Simulation summary

Crystal & System & Theory & Remark & Result \\
\hline
an O vacancy near the interface of amorphous SiO2 on amorphous InGaZnO4 & 3.1 Å into the amorphous InGaZnO4 from interface 2, total charge +1, reaction: H in the O vacancy → the vacancy + H on a nearby anion & r²SCAN + harmonic transition-state theory & one path at one site in one model; only H's modes are counted; no tunnelling; not checked against measurements & kinetic isotope effect on the forward rate, hydrogen over deuterium (at 125 °C) 1.9; kinetic isotope effect on the forward rate, hydrogen over deuterium (at 400 °C) 1.6 \\
silicon dangling bond back-bonded to three carbon atoms near the interface of SiO$_2$ on the polar basal faces of 4H-SiC (model #2) & 0.7 Å into the 4H-SiC from interface 1, the Si face, (0001), of 4H-SiC against SiO2, total charge 0, reaction: Si• + H2 → Si-H + H & r²SCAN + harmonic transition-state theory & one path at one site in one model; only H's modes are counted; no tunnelling; the same calculation in HSE06 missed its lab check & kinetic isotope effect on the forward rate, hydrogen over deuterium (at 125 °C) 4.7; kinetic isotope effect on the forward rate, hydrogen over deuterium (at 400 °C) 2.8 \\
oxygen vacancy near the a-La$_2$O$_3$/a-SiO$_2$ interface & 2.4 Å into the amorphous La2O3 from interface 1, total charge +1, reaction: H in the O vacancy → the vacancy + H on a nearby anion & r²SCAN + harmonic transition-state theory & one path at one site in one model; may include a change elsewhere in the stack; a lower spin state wasn't relaxed; only H's modes are counted; no tunnelling; not checked against measurements & kinetic isotope effect on the forward rate, hydrogen over deuterium (at 125 °C) 1.2; kinetic isotope effect on the forward rate, hydrogen over deuterium (at 400 °C) 1.3; kinetic isotope effect on the reverse rate, hydrogen over deuterium (at 125 °C) 5.1; kinetic isotope effect on the reverse rate, hydrogen over deuterium (at 400 °C) 2.7 \\
oxygen vacancy near the a-Al$_2$O$_3$/a-In$_3$GaZn$_2$O$_8$ interface & 0.6 Å into the amorphous In3GaZn2O8 from interface 2, total charge +2, reaction: H in the O vacancy + H on a nearby anion → the vacancy + H2 & r²SCAN + harmonic transition-state theory & one path at one site in one model; a doubtful saddle; no saddle lies above both ends; the reactants have a lower arrangement; only H's modes are counted; no tunnelling; not checked against measurements & kinetic isotope effect on the forward rate, hydrogen over deuterium (at 125 °C) 1.6; kinetic isotope effect on the forward rate, hydrogen over deuterium (at 400 °C) 1.2 \\
regular network Al-O bond near the interface of a-InGaZn$_4$O$_7$ with an a-Al$_2$O$_3$ overlayer & 0.9 Å into the amorphous Al2O3 from interface 1, total charge 0, reaction: Al-O + H2 → Al-H + H-O & r²SCAN + harmonic transition-state theory & one path at one site in one model; the reactants have a lower arrangement; only H's modes are counted, with one too many at the saddle; no tunnelling; not checked against measurements & kinetic isotope effect on the forward rate, hydrogen over deuterium (at 125 °C) 1.5; kinetic isotope effect on the forward rate, hydrogen over deuterium (at 400 °C) 1.4 \\
oxygen vacancy (V_O) in the vicinity of the GeO$_2$/Ge(001) interface & 2.1 Å into the amorphous GeO2 from interface 1, total charge 0, reaction: Ge-Ge + H2 → Ge-H + H-Ge & r²SCAN + harmonic transition-state theory & one path at one site in one model; may include a change elsewhere in the stack; only H's modes are counted; no tunnelling; not checked against measurements & kinetic isotope effect on the forward rate, hydrogen over deuterium (at 125 °C) 2.4; kinetic isotope effect on the forward rate, hydrogen over deuterium (at 400 °C) 2.2; kinetic isotope effect on the reverse rate, hydrogen over deuterium (at 125 °C) 2.6; kinetic isotope effect on the reverse rate, hydrogen over deuterium (at 400 °C) 1.9 \\
near-interface Si dangling-bond defect (two Ge neighbors, one O neighbor) in HfO$_2$/SiO$_2$/strained Si$_{0.75}$Ge$_{0.25}$(001) (lattice-matched in plane to Si) & 0.4 Å into the Si0.75Ge0.25 from interface 4, the lower (001) face of Si0.75Ge0.25 against SiO2, total charge 0, reaction: among the atoms of Si-Cl + H2O, a step that breaks Si-Cl and forms Si-O, Hf-Cl and Cl-H & r²SCAN + harmonic transition-state theory & one path at one site in one model; a more direct path may be much lower; the reactants have a lower arrangement; only H's modes are counted, with one too many at the saddle; no tunnelling; not checked against measurements & kinetic isotope effect on the forward rate, hydrogen over deuterium (at 125 °C) 1.2; kinetic isotope effect on the forward rate, hydrogen over deuterium (at 400 °C) 1.1 \\
an O vacancy near the interface of HfO2/SiO2 on Si(001) & 0.4 Å into the amorphous SiO2 from interface 3, the second interface of SiO2 with HfO2, total charge +1, reaction: H in the O vacancy → the vacancy + H on a nearby anion & r²SCAN + harmonic transition-state theory & one path at one site in one model; only H's modes are counted; no tunnelling; not checked against measurements & kinetic isotope effect on the forward rate, hydrogen over deuterium (at 125 °C) 2.2; kinetic isotope effect on the forward rate, hydrogen over deuterium (at 400 °C) 1.7; kinetic isotope effect on the reverse rate, hydrogen over deuterium (at 125 °C) 3.7; kinetic isotope effect on the reverse rate, hydrogen over deuterium (at 400 °C) 2.3 \\
regular Ga-O bond near the interface of amorphous SiO2 on β-Ga2O3(010) & 1.5 Å into the β-Ga2O3 from interface 1, total charge 0, reaction: Ga-O + H2 → Ga-H + H-O & r²SCAN + harmonic transition-state theory & one path at one site in one model; only H's modes are counted; no tunnelling; not checked against measurements & kinetic isotope effect on the forward rate, hydrogen over deuterium (at 125 °C) 1.3; kinetic isotope effect on the forward rate, hydrogen over deuterium (at 400 °C) 1.5; kinetic isotope effect on the reverse rate, hydrogen over deuterium (at 125 °C) 1.2; kinetic isotope effect on the reverse rate, hydrogen over deuterium (at 400 °C) 1.3 \\
Ge dangling bond backed by two Si and one Ge near the interface of SiO$_2$ on relaxed Si$_{0.5}$Ge$_{0.5}$(001) & 0.9 Å into the Si0.5Ge0.5 from interface 1, total charge 0, reaction: Ge• + H2 → Ge-H + H & r²SCAN + harmonic transition-state theory & one path at one site in one model; the released atom ends up bonded, not free; only H's modes are counted; no tunnelling; the same calculation in HSE06 missed its lab check & kinetic isotope effect on the forward rate, hydrogen over deuterium (at 125 °C) 4.6; kinetic isotope effect on the forward rate, hydrogen over deuterium (at 400 °C) 2.8; kinetic isotope effect on the reverse rate, hydrogen over deuterium (at 125 °C) 4.2; kinetic isotope effect on the reverse rate, hydrogen over deuterium (at 400 °C) 2.3 \\
oxygen vacancy near the a-Al$_2$O$_3$/a-InGaZnO$_4$ interface & 1.6 Å into the amorphous InGaZnO4 from interface 2, total charge +1, reaction: H in the O vacancy → the vacancy + H on a nearby anion & r²SCAN + harmonic transition-state theory & one path at one site in one model; only H's modes are counted; no tunnelling; not checked against measurements & kinetic isotope effect on the forward rate, hydrogen over deuterium (at 125 °C) 1.8; kinetic isotope effect on the forward rate, hydrogen over deuterium (at 400 °C) 1.6 \\
Si dangling bond with two N and one O back bonds near the Si(001)/Si$_4$O$_5$N$_2$ interface & 1.9 Å into the amorphous Si4O5N2 from interface 1, total charge 0, reaction: Si-H + H′2 → Si-H′ + HH′ & r²SCAN + harmonic transition-state theory & one path at one site in one model; only H's modes are counted; no tunnelling; not checked against measurements & kinetic isotope effect on the forward rate, hydrogen over deuterium (at 125 °C) 1.5; kinetic isotope effect on the forward rate, hydrogen over deuterium (at 400 °C) 1.8; kinetic isotope effect on the reverse rate, hydrogen over deuterium (at 125 °C) 1.5; kinetic isotope effect on the reverse rate, hydrogen over deuterium (at 400 °C) 1.8 \\